Computed values

SnSiTe (P4/nmm), ε_biax = +0.8% in the (001) plane by DFT-PBEsol → DOS near E_F (about ±0.2 eV) 0.417 states/eV per atom
Cu2Bi2AsNCl2 (R3m), at 1.5 GPa by DFT-r2SCAN → DOS near E_F (about ±0.2 eV) 0.509 states/eV per atom
zirconium cadmium aluminum carbide Zr4CdAlC2 (P-6m2), ε_biax = +0.75% in the (0001) plane by DFT-PBE → DOS near E_F (about ±0.2 eV) 0.591 states/eV per atom, E(ε) − E(0) 1.439 meV per atom, ⟨σ_∥⟩ (tension positive) 2.049 GPa
intermetallic LaScFe4 (F-43m), +3% [001] uniaxial strain by RPBE → DOS near E_F (about ±0.2 eV) 0.949 states/eV per atom, spin polarization ratio near the Fermi energy -45.93 %, largest local magnetic moment (spin contribution) 2.137 μ_B
barium iron zirconium oxide BaFe2ZrO6 (P4/mmm) by LAK → DOS near E_F (about ±0.2 eV) 0.315 states/eV per atom, spin polarization ratio near the Fermi energy -37.53 %, largest local magnetic moment (spin contribution) 3.999 μ_B
intermetallic Co2Cu3 (R-3m) by DFT-PBE → DOS near E_F (about ±0.2 eV) 0.505 states/eV per atom, spin polarization ratio near the Fermi energy -38.45 %, largest local magnetic moment (spin contribution) 1.677 μ_B
intermetallic PdNi2 (P-3m1), +2% [0001] uniaxial strain by DFT-PBE → DOS near E_F (about ±0.2 eV) 1.657 states/eV per atom, Fermi velocity averaged over the Fermi surface 2.582 10⁵ m/s, spin polarization ratio near the Fermi energy -76.40 %, largest local magnetic moment (spin contribution) 0.730 μ_B
intermetallic Mo2IrCo (P3m1) by DFT-PBEsol → DOS near E_F (about ±0.2 eV) 0.964 states/eV per atom, Fermi velocity averaged over the Fermi surface 3.519 10⁵ m/s, spin polarization ratio near the Fermi energy -19.52 %, largest local magnetic moment (spin contribution) 0.715 μ_B
ordered Ta0.5Nb0.5O2 (Cmmm) by DFT-r2SCAN → DOS near E_F (about ±0.2 eV) 0.460 states/eV per atom
lithium oxide LiO (P4_2/mmc) by r²SCAN+rVV10 → DOS near E_F (about ±0.2 eV) 0.363 states/eV per atom, Fermi velocity averaged over the Fermi surface 4.189 10⁵ m/s
IrAuRuAl (Pmmm), at 9 GPa by DFT-PBE → DOS near E_F (about ±0.2 eV) 0.758 states/eV per atom, Fermi velocity averaged over the Fermi surface 4.165 10⁵ m/s
intermetallic AgAl3 (Pm-3m) by DFT-PBE → DOS near E_F (about ±0.2 eV) 0.335 states/eV per atom, Fermi velocity averaged over the Fermi surface 13.35 10⁵ m/s